First-principles data

| Formula | Space group | Case | Functional | Result |
|---|---|---|---|---|
| VPd2Au | #123 | [100] axis strained uniaxially by -1.5% | DFT (LDA) | average DOS within approximately ±0.2 eV of the Fermi level 0.864 states/eV per atom; average Fermi velocity 4.246 10⁵ m/s |
| BaSrPt2Ge6 | Amm2 | -0.5% uniaxial strain along [001] | DFT-PBEsol | average DOS within approximately ±0.2 eV of the Fermi level 0.321 states/eV per atom; energy difference ΔE with respect to the unstrained lattice 0.157 meV atom⁻¹; longitudinal stress in uniaxial tension (+) or compression (−) -0.529 GPa |
| Pd2In3 | P-3m1 | - | WC | average DOS within approximately ±0.2 eV of the Fermi level 0.305 states/eV per atom |
| Ti3Pt2PdZn2Al | #38 | - | r²SCAN+rVV10+SOC | average DOS within approximately ±0.2 eV of the Fermi level 0.588 states/eV per atom |
| WAl5 | #155 | [1-100] axis strained uniaxially by +1.2% | SCAN | average DOS within approximately ±0.2 eV of the Fermi level 0.248 states/eV per atom |
| CuGa3Bi2Se2 | #115 | - | PBEsol+D3(BJ) | average DOS within approximately ±0.2 eV of the Fermi level 0.156 states/eV per atom |
| Sr2Pt2GaGe | P4mm | - | PBEsol+SOC | average DOS within approximately ±0.2 eV of the Fermi level 0.680 states/eV per atom |
| Ti7GaN2 | #225 | - | DFT-r2SCAN | average DOS within approximately ±0.2 eV of the Fermi level 0.999 states/eV per atom |
| Nb2In | #139 | - | DFT (LDA) | average DOS within approximately ±0.2 eV of the Fermi level 0.897 states/eV per atom; average Fermi velocity 3.342 10⁵ m/s |
| Ta4CoCuAl4 | #38 | - | mBEEF | average DOS within approximately ±0.2 eV of the Fermi level 0.453 states/eV per atom; DOS spin polarization near EF 13.31 %; max. atomic spin moment ms 1.473 Bohr magnetons |
| Cu2As | #129 | - | DFT-HSE06 | average DOS within approximately ±0.2 eV of the Fermi level 0.264 states/eV per atom |
| Sc3S2 | #166 | [0001] axis strained uniaxially by +1.2% | DFT-PBEsol | average DOS within approximately ±0.2 eV of the Fermi level 0.956 states/eV per atom; orientationally averaged unscreened plasma frequency 2.366 eV; Drude ħω_p (ab-plane component) 2.152 eV; Drude plasma energy ħω_p along the c axis 2.745 eV; direction-averaged resistivity scaling figure of merit (ρ0λ) 20.07 10⁻¹⁶ Ω m²; basal-plane ρλ 22.39 10⁻¹⁶ Ω m² |
| Pd5In | #65 | - | DFT (LDA) | average DOS within approximately ±0.2 eV of the Fermi level 0.928 states/eV per atom |
| Ti3Ag | Pm-3n | -2% biaxial strain in the (001) plane | r²SCAN+SOC | average DOS within approximately ±0.2 eV of the Fermi level 1.089 states/eV per atom; energy difference ΔE with respect to the unstrained lattice 10.94 meV atom⁻¹; average in-plane stress (σxx + σyy)/2 (tensile > 0) -5.449 GPa |
| NbTaAl2 | #65 | - | DFT-PBEsol | average DOS within approximately ±0.2 eV of the Fermi level 0.447 states/eV per atom |
| Au6LiAg | Cmmm | - | MS-B86bl | average DOS within approximately ±0.2 eV of the Fermi level 0.277 states/eV per atom |